Simulation summary

Q: What does r²SCAN+rVV10 give for SnWTe$_4$ (P3m1)?
A: The ΔE$_f$ is 0.1 eV atom⁻¹.

Task: estimate the SevenNet-l3i5 (machine-learned potential) result for PbCuCaO$_4$ (I4mm).
Answer: cell volume per atom 13 Å^3/atom

Task: estimate the RPBE result for ZnSiO3 (Imm2) (started as Cm) (remark: doubtful: it includes the strain energy of another functional's geometry).
Answer: energy relative to the Imm2 phase -0.020 meV atom⁻¹

Task: estimate the PBEsol result for LaF$_3$ (P$\bar{3}$m1) (at 12 GPa) (remark: without LO-TO splitting).
Answer: highest-frequency Γ mode without LO–TO splitting 450 1/cm

Q: What does PBE give for hexagonal GaInO$_3$ (P6$_3$/mmc) (+1% biaxial strain in the (0001) plane)?
A: The electron effective mass m* is 0.19 m_0.

Task: estimate the PW91 result for In2S (Pn-3m) (remark: doubtful: it includes the strain energy of another functional's geometry).
Answer: ΔE$_f$ 0.3 eV atom⁻¹

Task: estimate the AM05 result for Ru$_2$NbTi (P4/mmm).
Answer: DOS within ~0.2 eV of E$_F$ 0.750 states/eV per atom and mean carrier speed at the Fermi energy 3.555 10⁵ m/s

Q: What does LDA give for Sn$_3$SSe$_2$ (Immm) (remark: doubtful: it includes the strain energy of another functional's geometry)?
A: The ΔE$_f$ is -0.5 eV atom⁻¹.